DFT results

Task: estimate the r2SCAN result for Ti solute at the Σ3 (111)[1-10] STGB in fcc Al (lowest-energy site, one solute atom per 0.83 nm²) (remark: may depend on the cell's size).
Answer: nearest Al neighbor distance of the Ti solute 2.80 Å, Bader charge of solute Ti 0.90 e and V_Voronoi of the Ti solute 15.7 Å³

Q: What does r2SCAN give for Rh-substituting Ti at the [001] symmetric tilt Σ5 (310) grain boundary in CsCl-type RhAl (lowest-energy site, one solute atom per 0.84 nm²)?
A: The nearest Al neighbor distance of the Ti solute is 2.71 Å, the nearest Rh neighbor distance of the Ti solute is 2.81 Å, the on-site moment of the Ti solute by Hirshfeld population analysis is 0.75 μB and the V_Voronoi of the Ti solute is 16.3 Å³.